## Bi7Ta3O18 [P1, no. 1]
HSE results
calculated min. direct gap: 3.85 eV
calculated band-gap energy (incl. SOC): 3.28 eV

## Fe2Co3Ga [P-3m1, no. 164]
r²SCAN results
total magnetic moment per atom: 1.67 μB per atom